Computed values

TaW3Se5Te3 [Pm]
functional: DFT-r2SCAN
density of states within about 0.4 eV of the Fermi level: 0.272 states/eV per atom